| compound | space group | theory | average volume per atom [Å3/atom] |
|---|---|---|---|
| GeSi5 | P-3m1 | r²SCAN+rVV10 | 20.4 |
| NbSrNa5P4 | Cmc21 | HSE | 25.1 |
| Ta2Ba2O7 | Cmcm | r²SCAN | 14.8 |
| Ba3PdSc2O7 | P4/mmm | r²SCAN | 15.7 |